Relaxed structures from a DFT study of SiH3SiHSiH3 adsorbed on Ni/Si-terminated NiSi(111) precovered with 1.9 dmap per nm²

They can include metastable forms and reference structures, such as a clean host or a free molecule. Learned potentials proposed many of the starting structures, and made any amorphous part.

A slab (C15H43N3Ni56O3Si67), relaxed in rev-vdW-DF2 with the first 68 atoms held:
187
Lattice="12.7812 0 0 -2.3901 12.0786 0 0 0 27.5" pbc="T T F"
Si 12.391 1.375 6
Si 5.402 4.395 6
Si 11.195 7.415 6
Si 4.207 10.434 6
Ni 7.761 0.351 6.214
Ni 0.773 3.371 6.214
Ni 6.566 6.391 6.214
Ni -0.422 9.41 6.214
Si 2.795 2.331 6.349
Si 8.588 5.351 6.349
Si 1.6 8.37 6.349
Si 7.393 11.39 6.349
Si 8.068 2.721 6.425
Si 1.08 5.741 6.425
Si 6.873 8.76 6.425
Si -0.115 11.78 6.425
Ni 10.09 1.681 6.56
Ni 3.102 4.701 6.56
Ni 8.895 7.721 6.56
Ni 1.907 10.74 6.56
Si 5.46 0.657 6.774
Si 11.253 3.677 6.774
Si 4.265 6.697 6.774
Si 10.058 9.716 6.774
Ni 4.741 2.824 7.511
Ni 10.534 5.844 7.511
Ni 3.546 8.863 7.511
Ni 9.339 11.883 7.511
Ni 1.213 1.257 7.78
Ni 7.007 4.277 7.78
Ni 0.018 7.296 7.78
Ni 5.811 10.316 7.78
Si 7.483 0.404 8.517
Si 0.494 3.424 8.517
Si 6.288 6.443 8.517
Si -0.701 9.463 8.517
Ni 8.646 2.4 8.731
Ni 1.658 5.42 8.731
Ni 7.451 8.439 8.731
Ni 0.463 11.459 8.731
Si 10.668 1.36 8.866
Si 3.16 1.75 8.942
Si 3.68 4.379 8.866
Si 8.953 4.77 8.942
Si 9.473 7.399 8.866
Si 1.965 7.789 8.942
Si 2.485 10.419 8.866
Si 7.758 10.809 8.942
Ni 5.182 0.71 9.077
Ni 10.975 3.73 9.077
Ni 3.987 6.749 9.077
Ni 9.78 9.769 9.077
Si 6.345 2.706 9.291
Si -0.643 5.725 9.291
Si 5.15 8.745 9.291
Si -1.838 11.765 9.291
Ni -0.167 1.853 10.028
Ni 5.627 4.873 10.028
Ni -1.362 7.892 10.028
Ni 4.432 10.912 10.028
Ni 9.087 0.286 10.296
Ni 2.099 3.305 10.296
Ni 7.892 6.325 10.296
Ni 0.903 9.345 10.296
Si 8.368 2.453 11.033
Si 1.38 5.472 11.033
Si 7.173 8.492 11.033
Si 0.185 11.512 11.033
Ni 3.732 1.44 11.244
Ni 2.525 7.468 11.233
Ni 9.515 4.467 11.262
Ni 8.319 10.523 11.294
Si 5.788 0.397 11.403
Si 11.022 0.805 11.394
Si 11.542 3.409 11.439
Si 4.047 3.812 11.43
Si 4.584 6.438 11.396
Si 10.325 9.393 11.412
Ni -0.95 5.762 11.549
Si 9.829 6.802 11.514
Si 2.847 9.838 11.469
Ni -2.151 11.773 11.508
Ni 6.063 2.755 11.579
Ni 4.865 8.784 11.583
Si 7.214 4.766 11.77
Si 0.225 7.777 11.838
Si 6.024 10.781 11.783
Si 1.455 1.682 11.87
Ni 7.714 0.903 12.611
Ni -0.487 9.944 12.56
Ni 0.705 3.864 12.661
Ni 6.481 6.986 12.652
Ni 9.951 2.313 12.808
Ni 2.931 5.368 12.778
Ni 1.798 11.444 12.804
Ni 8.749 8.341 12.853
Ni 11.479 0.361 13.569
Si 3.503 1.436 13.614
Si 9.075 4.294 13.634
Si 2.327 7.477 13.591
Ni 4.537 3.521 13.655
Si -0.133 5.657 13.691
Ni 3.372 9.579 13.712
Si 7.941 10.373 13.688
Ni 10.348 6.406 13.846
Si -1.692 11.492 13.768
Si 6.472 2.407 13.94
Si 11.919 2.616 13.949
Si 4.857 5.868 13.925
Ni 6.818 4.679 13.952
Si 10.584 9.064 14.007
Ni 5.65 10.684 13.979
Si 3.729 11.941 14.025
Ni -0.032 7.863 14.144
Ni 1.211 1.618 14.188
Si 5.213 8.377 14.166
Si 1.198 9.767 14.211
Si 9.326 0.611 14.307
Si 2.359 3.7 14.286
Si 8.047 6.657 14.329
H 11.595 3.315 15.288
Si 11.061 5.229 15.668
O 2.252 4.291 15.845
Si 11.036 7.657 15.841
O 9.259 1.199 15.872
O 7.876 7.249 15.898
H -0.133 7.733 15.862
H 3.107 0.036 16.119
H -0.833 11.227 16.164
N 1.391 1.249 16.433
H 5.398 5.982 16.421
H 3.241 7.046 16.386
H 3.134 8.832 16.442
H 12.293 0.287 16.474
H 10.053 4.445 16.451
H -0.463 5.264 16.494
H 7.108 2.3 16.649
N 5.094 8.052 16.563
H 5.463 11.956 16.59
C -0.264 12.056 16.611
H 5.051 10.11 16.842
H 12.239 1.995 16.942
H 3.209 2.213 16.88
H 0.582 3.716 16.912
H 7.546 4.712 16.868
C 3.654 7.955 16.852
H 6.684 9.408 16.864
C 8.503 0.684 16.973
C 0.047 1.073 17.024
C 1.681 3.701 17.012
H 5.081 1.091 17.105
C 5.739 6.821 17.055
C 7.26 6.844 17.121
C 2.154 2.269 17.194
C 5.646 9.256 17.186
C 7.624 1.812 17.511
H 9.209 9.725 17.476
H 3.615 11.697 17.498
C 7.754 5.494 17.616
H 7.682 11.413 17.624
H -0.128 11.841 17.69
H 8.834 5.523 17.805
Si 10.346 8.796 17.765
C 5.607 0.55 17.925
H 7.564 7.613 17.854
H 3.489 7.904 17.947
C 9.45 0.144 18.03
H 8.282 2.571 17.968
H 1.751 5.609 18.011
H 0.134 0.785 18.091
H 5.378 6.621 18.086
C 2.076 4.575 18.193
H 2.109 1.996 18.27
H 3.171 4.57 18.325
H 5.595 9.199 18.292
H -1.307 9.606 18.326
H 10.116 0.952 18.375
N 6.665 1.359 18.517
H 5.526 3.179 18.554
H 7.245 5.228 18.555
H 4.871 0.28 18.698
H 9.901 7.849 18.837
H 6.492 11.849 18.895
H 1.604 4.216 19.12
C 6.088 2.49 19.229
H 6.885 3.066 19.72
H 5.394 2.127 20.001

A slab (C15H43N3Ni56O3Si67), relaxed in rev-vdW-DF2 with the first 68 atoms held:
187
Lattice="12.7812 0 0 -2.3901 12.0786 0 0 0 27.5" pbc="T T F"
Si 12.391 1.375 6
Si 5.402 4.395 6
Si 11.195 7.415 6
Si 4.207 10.434 6
Ni 7.761 0.351 6.214
Ni 0.773 3.371 6.214
Ni 6.566 6.391 6.214
Ni -0.422 9.41 6.214
Si 2.795 2.331 6.349
Si 8.588 5.351 6.349
Si 1.6 8.37 6.349
Si 7.393 11.39 6.349
Si 8.068 2.721 6.425
Si 1.08 5.741 6.425
Si 6.873 8.76 6.425
Si -0.115 11.78 6.425
Ni 10.09 1.681 6.56
Ni 3.102 4.701 6.56
Ni 8.895 7.721 6.56
Ni 1.907 10.74 6.56
Si 5.46 0.657 6.774
Si 11.253 3.677 6.774
Si 4.265 6.697 6.774
Si 10.058 9.716 6.774
Ni 4.741 2.824 7.511
Ni 10.534 5.844 7.511
Ni 3.546 8.863 7.511
Ni 9.339 11.883 7.511
Ni 1.213 1.257 7.78
Ni 7.007 4.277 7.78
Ni 0.018 7.296 7.78
Ni 5.811 10.316 7.78
Si 7.483 0.404 8.517
Si 0.494 3.424 8.517
Si 6.288 6.443 8.517
Si -0.701 9.463 8.517
Ni 8.646 2.4 8.731
Ni 1.658 5.42 8.731
Ni 7.451 8.439 8.731
Ni 0.463 11.459 8.731
Si 10.668 1.36 8.866
Si 3.16 1.75 8.942
Si 3.68 4.379 8.866
Si 8.953 4.77 8.942
Si 9.473 7.399 8.866
Si 1.965 7.789 8.942
Si 2.485 10.419 8.866
Si 7.758 10.809 8.942
Ni 5.182 0.71 9.077
Ni 10.975 3.73 9.077
Ni 3.987 6.749 9.077
Ni 9.78 9.769 9.077
Si 6.345 2.706 9.291
Si -0.643 5.725 9.291
Si 5.15 8.745 9.291
Si -1.838 11.765 9.291
Ni -0.167 1.853 10.028
Ni 5.627 4.873 10.028
Ni -1.362 7.892 10.028
Ni 4.432 10.912 10.028
Ni 9.087 0.286 10.296
Ni 2.099 3.305 10.296
Ni 7.892 6.325 10.296
Ni 0.903 9.345 10.296
Si 8.368 2.453 11.033
Si 1.38 5.472 11.033
Si 7.173 8.492 11.033
Si 0.185 11.512 11.033
Ni 3.74 1.445 11.248
Ni 8.336 10.507 11.245
Ni 9.504 4.452 11.265
Ni 2.527 7.49 11.271
Si 5.745 0.363 11.429
Si 11.536 3.397 11.425
Si 4.048 3.805 11.447
Si 4.539 6.405 11.402
Si 10.385 9.448 11.414
Si 2.843 9.851 11.429
Si 11.011 0.82 11.47
Ni 6.049 2.709 11.533
Ni -0.956 5.75 11.543
Si 9.827 6.834 11.457
Ni 4.867 8.769 11.574
Ni -2.134 11.82 11.589
Si 1.459 1.711 11.723
Si 6.049 10.771 11.735
Si 0.226 7.758 11.761
Si 7.22 4.736 11.869
Ni 6.503 6.914 12.543
Ni -0.477 9.971 12.601
Ni 7.63 0.88 12.709
Ni 0.627 3.902 12.721
Ni 8.765 8.438 12.807
Ni 9.979 2.387 12.908
Ni 2.928 5.314 12.864
Ni 1.781 11.364 12.874
Si 3.403 1.308 13.631
Ni 4.544 3.408 13.649
Si 2.145 7.36 13.631
Ni 3.336 9.408 13.621
Si 7.984 10.451 13.631
Ni 11.465 0.45 13.69
Si 9.249 4.454 13.654
Ni 10.336 6.544 13.699
Si 6.648 2.585 13.796
Si -0.423 5.571 13.816
Ni 1.048 1.518 13.866
Si 4.872 5.846 13.921
Ni 5.667 10.578 13.881
Si -1.825 11.376 13.944
Ni -0.163 7.772 13.957
Si 5.276 8.34 13.963
Si 10.673 8.917 14.038
Si 3.696 11.7 14.053
Si 11.893 2.707 14.206
Si 2.324 3.463 14.183
Ni 6.892 4.783 14.197
Si 8.131 6.793 14.203
Si 1.185 9.608 14.248
Si 9.275 0.587 14.268
O 5.984 0.146 15.655
O 11.914 3.253 15.835
O 8.846 0.801 15.861
H 6.858 4.661 15.915
H 3.994 0.323 16.132
H 2.247 5.77 16.057
H 1.589 1.679 16.166
N 2.153 3.685 16.236
H 4.179 4.323 16.315
H 0.593 5.123 16.267
Si 7.304 6.166 16.279
N 1.169 9.813 16.34
H -0.172 11.468 16.357
H 3.935 2.576 16.512
H 0.33 7.868 16.501
H -0.932 9.862 16.492
H 3.261 9.963 16.513
H 7.191 10.496 16.464
C 1.636 5.029 16.591
H 2.122 7.942 16.604
C 2.546 12.001 16.57
H 10.694 0.735 16.773
C 1.35 2.55 16.805
C 3.537 3.561 16.774
C -0.075 10.473 16.808
C -0.181 2.669 16.936
H 10.037 4.779 16.878
C 1.186 8.433 16.902
C 2.378 10.503 16.891
C 9.637 0.522 17.013
H 12.296 1.605 17.031
H 4.177 6.524 17.007
H 9.398 9.609 17.054
H 5.35 8.611 17.234
H 9.751 11.354 17.158
Si 5.48 7.135 17.412
C 7.126 11.117 17.389
H 5.602 1.704 17.61
Si 9.168 5.733 17.622
H 1.722 5.19 17.678
C 9.426 10.483 17.748
C 5.28 0.682 17.849
H 1.737 2.343 17.82
H 9.22 2.482 17.816
H 6.123 10.947 17.815
H 3.51 3.69 17.87
H 9.949 6.985 17.891
H -0.06 10.552 17.909
H 1.128 8.493 18.003
H 2.331 10.365 17.987
C 9.159 1.432 18.131
C -0.61 3.377 18.221
H -0.389 4.452 18.196
H 6.111 0.182 18.37
H 8.108 1.209 18.364
H 11.094 3.262 18.37
N 8.136 10.731 18.373
H 4.416 0.719 18.532
H 10.179 10.283 18.526
H 7.661 8.65 18.563
H 5.627 6.879 18.888
H 9.764 1.278 19.036
H 8.816 5.137 18.955
H -0.096 2.931 19.087
C 7.738 9.583 19.169
H 6.763 9.767 19.641
H 8.483 9.402 19.959

A slab (C15H43N3Ni56O3Si67), relaxed in rev-vdW-DF2 with the first 68 atoms held:
187
Lattice="12.7812 0 0 -2.3901 12.0786 0 0 0 27.5" pbc="T T F"
Si 12.391 1.375 6
Si 5.402 4.395 6
Si 11.195 7.415 6
Si 4.207 10.434 6
Ni 7.761 0.351 6.214
Ni 0.773 3.371 6.214
Ni 6.566 6.391 6.214
Ni -0.422 9.41 6.214
Si 2.795 2.331 6.349
Si 8.588 5.351 6.349
Si 1.6 8.37 6.349
Si 7.393 11.39 6.349
Si 8.068 2.721 6.425
Si 1.08 5.741 6.425
Si 6.873 8.76 6.425
Si -0.115 11.78 6.425
Ni 10.09 1.681 6.56
Ni 3.102 4.701 6.56
Ni 8.895 7.721 6.56
Ni 1.907 10.74 6.56
Si 5.46 0.657 6.774
Si 11.253 3.677 6.774
Si 4.265 6.697 6.774
Si 10.058 9.716 6.774
Ni 4.741 2.824 7.511
Ni 10.534 5.844 7.511
Ni 3.546 8.863 7.511
Ni 9.339 11.883 7.511
Ni 1.213 1.257 7.78
Ni 7.007 4.277 7.78
Ni 0.018 7.296 7.78
Ni 5.811 10.316 7.78
Si 7.483 0.404 8.517
Si 0.494 3.424 8.517
Si 6.288 6.443 8.517
Si -0.701 9.463 8.517
Ni 8.646 2.4 8.731
Ni 1.658 5.42 8.731
Ni 7.451 8.439 8.731
Ni 0.463 11.459 8.731
Si 10.668 1.36 8.866
Si 3.16 1.75 8.942
Si 3.68 4.379 8.866
Si 8.953 4.77 8.942
Si 9.473 7.399 8.866
Si 1.965 7.789 8.942
Si 2.485 10.419 8.866
Si 7.758 10.809 8.942
Ni 5.182 0.71 9.077
Ni 10.975 3.73 9.077
Ni 3.987 6.749 9.077
Ni 9.78 9.769 9.077
Si 6.345 2.706 9.291
Si -0.643 5.725 9.291
Si 5.15 8.745 9.291
Si -1.838 11.765 9.291
Ni -0.167 1.853 10.028
Ni 5.627 4.873 10.028
Ni -1.362 7.892 10.028
Ni 4.432 10.912 10.028
Ni 9.087 0.286 10.296
Ni 2.099 3.305 10.296
Ni 7.892 6.325 10.296
Ni 0.903 9.345 10.296
Si 8.368 2.453 11.033
Si 1.38 5.472 11.033
Si 7.173 8.492 11.033
Si 0.185 11.512 11.033
Ni 3.737 1.445 11.241
Ni 9.51 4.45 11.261
Ni 2.529 7.491 11.272
Ni 8.325 10.515 11.257
Si 5.749 0.364 11.439
Si 11.548 3.396 11.439
Si 4.052 3.802 11.441
Si 4.549 6.416 11.388
Si 10.376 9.454 11.409
Si 2.848 9.852 11.427
Si 11.009 0.823 11.465
Ni 6.058 2.711 11.542
Ni -0.95 5.748 11.543
Si 9.829 6.835 11.45
Ni 4.871 8.776 11.579
Ni -2.134 11.828 11.583
Si 1.452 1.724 11.75
Si 0.23 7.755 11.753
Si 6.035 10.785 11.758
Si 7.228 4.733 11.874
Ni 6.523 6.919 12.539
Ni -0.488 9.981 12.598
Ni 7.61 0.878 12.744
Ni 0.639 3.907 12.753
Ni 2.939 5.323 12.845
Ni 8.76 8.446 12.802
Ni 1.774 11.372 12.846
Ni 9.964 2.38 12.902
Si 3.402 1.329 13.616
Ni 4.567 3.433 13.642
Si 9.262 4.456 13.645
Si 2.139 7.354 13.638
Ni 3.331 9.405 13.619
Si 7.948 10.442 13.644
Ni 11.458 0.447 13.677
Ni 10.346 6.551 13.679
Si 6.628 2.567 13.834
Si -0.419 5.579 13.822
Ni 1.053 1.581 13.919
Si 4.909 5.847 13.871
Ni -0.176 7.78 13.933
Ni 5.621 10.607 13.911
Si -1.798 11.426 13.921
Si 5.296 8.357 13.953
Si 10.662 8.942 14.024
Si 11.84 2.713 14.212
Si 2.382 3.502 14.227
Ni 6.917 4.777 14.202
Si 8.152 6.792 14.192
Si 1.173 9.611 14.209
Si 3.616 11.682 14.163
Si 9.27 0.574 14.288
O 5.502 0.078 15.715
O 8.868 0.755 15.893
O 11.708 3.175 15.863
H 6.942 4.678 15.977
H 2.801 5.979 16.02
H 0.583 4.985 16.074
H 0.533 11.865 16.117
N 2.383 3.911 16.25
H 4.234 4.935 16.262
Si 7.459 6.149 16.305
H 3.158 9.383 16.255
N 1.099 9.834 16.273
H -0.81 10.705 16.311
H 0.594 2.087 16.375
H -0.433 8.36 16.42
H 10.757 1.175 16.603
H 4.036 2.645 16.604
C 3.195 5.113 16.569
C 0.207 10.956 16.637
C 0.042 2.981 16.739
C 0.989 4.193 16.724
H 1.23 7.75 16.662
H 2.453 1.846 16.778
C 2.474 10.017 16.843
C 0.545 8.583 16.869
C 3.016 11.439 16.938
C 9.767 0.903 17
C 3.008 2.769 16.977
H 10.497 5.243 16.956
H 4.56 7.552 16.995
H 5.054 10.75 17.028
H 7.528 10.813 17.026
H 10.002 11.944 16.957
H 9.409 3 17.353
H 9.893 10.245 17.492
Si 9.393 5.988 17.628
Si 5.891 7.296 17.621
C 4.359 11.349 17.633
H 2.335 12.039 17.572
H 7.161 0.277 17.733
H 1.078 4.61 17.743
H 3.154 5.296 17.656
H 0.215 11.104 17.731
C 9.907 11.303 17.848
C 7.521 11.651 17.761
C 9.231 2.041 17.86
H 9.85 7.398 17.876
H 2.447 9.629 17.877
H 8.148 1.929 18.006
H 6.479 8.615 18.012
H 0.442 8.725 17.959
H 3.014 2.985 18.058
C -0.405 2.747 18.179
H 11.806 1.824 18.313
H 6.657 11.502 18.419
H 11.776 3.599 18.533
H -1.985 11.446 18.481
H 4.265 10.893 18.633
N 8.715 11.644 18.603
H 9.717 2.061 18.845
H 0.491 2.675 18.818
H 5.638 6.536 18.895
H 9.139 5.372 18.974
H 8.458 9.7 19.477
C 8.576 10.771 19.759
H 9.47 10.856 20.395
H 7.7 11.071 20.352

A slab (C15H43N3Ni56O3Si67), relaxed in rev-vdW-DF2 with the first 68 atoms held:
187
Lattice="12.7812 0 0 -2.3901 12.0786 0 0 0 27.5" pbc="T T F"
Si 12.391 1.375 6
Si 5.402 4.395 6
Si 11.195 7.415 6
Si 4.207 10.434 6
Ni 7.761 0.351 6.214
Ni 0.773 3.371 6.214
Ni 6.566 6.391 6.214
Ni -0.422 9.41 6.214
Si 2.795 2.331 6.349
Si 8.588 5.351 6.349
Si 1.6 8.37 6.349
Si 7.393 11.39 6.349
Si 8.068 2.721 6.425
Si 1.08 5.741 6.425
Si 6.873 8.76 6.425
Si -0.115 11.78 6.425
Ni 10.09 1.681 6.56
Ni 3.102 4.701 6.56
Ni 8.895 7.721 6.56
Ni 1.907 10.74 6.56
Si 5.46 0.657 6.774
Si 11.253 3.677 6.774
Si 4.265 6.697 6.774
Si 10.058 9.716 6.774
Ni 4.741 2.824 7.511
Ni 10.534 5.844 7.511
Ni 3.546 8.863 7.511
Ni 9.339 11.883 7.511
Ni 1.213 1.257 7.78
Ni 7.007 4.277 7.78
Ni 0.018 7.296 7.78
Ni 5.811 10.316 7.78
Si 7.483 0.404 8.517
Si 0.494 3.424 8.517
Si 6.288 6.443 8.517
Si -0.701 9.463 8.517
Ni 8.646 2.4 8.731
Ni 1.658 5.42 8.731
Ni 7.451 8.439 8.731
Ni 0.463 11.459 8.731
Si 10.668 1.36 8.866
Si 3.16 1.75 8.942
Si 3.68 4.379 8.866
Si 8.953 4.77 8.942
Si 9.473 7.399 8.866
Si 1.965 7.789 8.942
Si 2.485 10.419 8.866
Si 7.758 10.809 8.942
Ni 5.182 0.71 9.077
Ni 10.975 3.73 9.077
Ni 3.987 6.749 9.077
Ni 9.78 9.769 9.077
Si 6.345 2.706 9.291
Si -0.643 5.725 9.291
Si 5.15 8.745 9.291
Si -1.838 11.765 9.291
Ni -0.167 1.853 10.028
Ni 5.627 4.873 10.028
Ni -1.362 7.892 10.028
Ni 4.432 10.912 10.028
Ni 9.087 0.286 10.296
Ni 2.099 3.305 10.296
Ni 7.892 6.325 10.296
Ni 0.903 9.345 10.296
Si 8.368 2.453 11.033
Si 1.38 5.472 11.033
Si 7.173 8.492 11.033
Si 0.185 11.512 11.033
Ni 9.508 4.456 11.248
Ni 3.735 1.454 11.26
Ni 2.524 7.49 11.262
Ni 8.33 10.501 11.28
Si 5.765 0.375 11.421
Si 11.011 0.816 11.42
Si 11.536 3.405 11.424
Si 4.035 3.824 11.438
Si 4.551 6.427 11.391
Si 10.368 9.433 11.424
Si 2.849 9.847 11.448
Si 9.825 6.838 11.49
Ni -2.138 11.808 11.542
Ni 6.048 2.734 11.56
Ni -0.948 5.758 11.563
Ni 4.871 8.78 11.582
Si 1.448 1.72 11.735
Si 0.232 7.763 11.777
Si 6.027 10.782 11.756
Si 7.235 4.734 11.853
Ni 7.697 0.892 12.62
Ni 6.521 6.916 12.564
Ni -0.492 9.982 12.645
Ni 0.606 3.926 12.746
Ni 2.913 5.351 12.849
Ni 1.759 11.394 12.818
Ni 9.935 2.344 12.856
Ni 8.79 8.421 12.913
Ni 11.473 0.417 13.599
Si 3.361 1.331 13.638
Ni 4.482 3.425 13.643
Si 9.251 4.41 13.636
Si 2.148 7.422 13.641
Ni 3.338 9.467 13.647
Si 7.953 10.424 13.642
Ni 10.354 6.529 13.727
Si -1.733 11.488 13.821
Ni 1.028 1.618 13.892
Si 6.437 2.349 13.901
Si -0.376 5.618 13.859
Si 4.879 5.831 13.865
Si 5.289 8.371 13.947
Ni 5.633 10.63 13.922
Ni -0.162 7.809 13.964
Si 3.693 11.827 13.971
Si 11.784 2.685 14.114
Ni 6.838 4.637 14.138
Si 2.299 3.539 14.241
Si 8.145 6.637 14.226
Si 10.669 8.962 14.171
Si 9.307 0.547 14.286
Si 1.18 9.689 14.289
O 11.602 3.101 15.748
O 9.226 0.722 15.942
H 6.588 4.525 15.853
O 1.148 10.077 15.923
H -0.53 11.276 16.017
H 7.148 0.644 16.166
H 0.464 1.924 16.189
H 2.37 5.969 16.161
N 2.183 3.856 16.3
H 3.914 5.07 16.27
Si 7.25 5.911 16.265
H 0.325 4.851 16.444
N 10.517 9.385 16.409
H 8.745 10.547 16.386
H 10.237 11.504 16.431
C -0.132 2.749 16.648
H 3.957 2.73 16.576
C 2.882 5.124 16.641
H 10.295 7.296 16.613
H 8.768 8.234 16.568
H 2.453 1.783 16.701
H -0.42 8.439 16.729
C 0.019 10.549 16.651
C 8.063 0.74 16.785
H 8.037 2.873 16.753
H 4.408 7.589 16.829
C 9.759 10.592 16.809
C 0.795 3.954 16.879
C 9.798 8.22 16.945
C 2.924 2.74 16.953
C -0.911 9.38 17.027
H 5.67 10.701 17.04
Si 5.719 7.242 17.45
C 8.024 2.067 17.503
H 1.305 12.002 17.614
H 11.327 1.42 17.701
H 2.888 5.256 17.736
H 3.597 9.971 17.739
C 5.725 11.588 17.694
H 9.961 4.796 17.759
H 6.456 8.508 17.758
C 12.023 2.237 17.937
H 9.69 10.634 17.912
C 0.532 11.27 17.89
H 2.919 2.892 18.046
H 0.932 4.131 17.962
H 9.782 8.267 18.047
H 7.106 2.16 18.102
Si 8.606 5.322 18.105
H -1.061 9.354 18.125
H 8.901 2.188 18.156
H 6.714 11.552 18.203
H 11.457 3.038 18.437
H -0.294 11.784 18.407
H 0.017 1.87 18.629
H 0.982 10.55 18.59
C 3.953 10.274 18.734
N 4.62 11.565 18.657
H 5.434 6.585 18.775
H 8.785 6.55 18.943
H 7.897 4.356 18.994
H 4.612 9.474 19.141
H 3.083 10.356 19.403
H 7.875 0.931 19.928
C 5.02 12.017 19.981
H 5.747 11.321 20.462
H 6.526 0.01 20.632
